| crystal | symmetry | system | theory | DOS within ~0.2 eV of E_F [states/eV per atom] | energy relative to the unstrained structure [meV/atom] | avg. in-plane stress (+ = tension) [GPa] |
|---|---|---|---|---|---|---|
| rhombohedral Sn6Ge3Si | R3m | +1.6% biaxial strain in the (0001) plane | DFT-PBE | 0.150 | 4.196 | 1.375 |